First-principles data

Compound  Symmetry  Case  Theory  Ir isomer shift relative to Ir metal [mm/s]
IrB3  P-6m2, No. 187  Ir-193 Mossbauer data  DFT (r2SCAN)  -1.16